Simulation summary

[r2SCAN+rVV10] orthorhombic Sr₂ICl₃ [Amm2, #38]: volume per atom = 36 Å^3/atom
[r2SCAN+rVV10] LiH2At [Cmcm]: volume per atom = 21 Å^3/atom
[r2SCAN+rVV10] monoclinic La₄SiPTe₂ [P2/m, #10]: volume per atom = 31 Å^3/atom
[r2SCAN+rVV10] LuCmSe3 [Cmcm]: volume per atom = 25 Å^3/atom
[r²SCAN] orthorhombic Pd₅PtSb₂ [Pbam, #55]: volume per atom = 16 Å^3/atom
[r2SCAN+rVV10] orthorhombic Ba₂ScInTe₅ [Cmc2₁, #36]: volume per atom = 35 Å^3/atom
[r²SCAN] tetragonal Y₄PtZn₃ [P4/mmm, #123]: volume per atom = 22 Å^3/atom
[r²SCAN] K2NaIrH6 [Fm-3m]: volume per atom = 13 Å^3/atom